DFT results

Hf3Ta2SbN6 (space group P3m1), on the lattice of Hf3Ta2WN6 by hybrid DFT (HSE06) -> calculated band gap 0.00 eV